DFT results

With LDA, we obtain for the (11-20) AgCuClBr surface [P3m1] (7.9-Å-thick slab) an electron affinity of 4.7 eV. With HSE06@PBE, we obtain for the (11-20) Li3AgPCl surface [R3m] (14.2-Å-thick slab) an electron affinity of 2.6 eV. Calculations on the (001) rock salt lead monotelluride surface (16.1-Å-thick slab) with HSE06@PBE yield an electron affinity of 3.6 eV. Experimentally, PbTe (Fm-3m) has an electron affinity of 4.7 eV. With GGA-PBE, we obtain for a neutral tellurium antisite on the selenium site in a sheet of MoSeTe (36 atoms per supercell) (remark: doubtful) an electron affinity of 4.1 eV. With r²SCAN, we obtain for a free-standing 2D crystal of tungsten molybdenum telluride (WMoTe4) [Cm] (2 ML) (remark: doubtful) an electron affinity of 3.8 eV. With LDA, we obtain for a free-standing 2D crystal of HfSSe an electron affinity of 5.3 eV. With GGA-PBEsol, we obtain for a neutral vacancy on the sulfur sublattice (next to 2 Mo and 1 W) in a sheet of tungsten molybdenum sulfide (W2MoS6) (27 atoms per supercell) an electron affinity of 4.7 eV. Calculations on a (100)-oriented surface of magnesium zinc sulfide (Mg4ZnS5) [C2/m] (15.9-Å-thick slab) with vdW-DF-cx yield an electron affinity of 3.6 eV.